* Rh (space group Fm3̄m, #225), compression ∥ [110], all other σ_ij = 0: RPBE (remark: past the first instability in r2SCAN) true compressive stress (at 18.5% compressive strain) 110.2 GPa, true compressive stress (at 19% compressive strain) 108.5 GPa, true compressive stress (at 20% compressive strain) 114.8 GPa, true compressive stress (at 22% compressive strain) 139.2 GPa
* SiC (space group F-43m), in compression along [100], other stresses relaxed: DFT (r2SCAN) true compressive stress (at 0.8% compressive strain) 2.76 GPa, true compressive stress (at 2% compressive strain) 6.77 GPa, true compressive stress (at 4% compressive strain) 13.0 GPa, true compressive stress (at 6% compressive strain) 18.8 GPa, true compressive stress (at 8% compressive strain) 23.9 GPa, true compressive stress (at 10% compressive strain) 28.6 GPa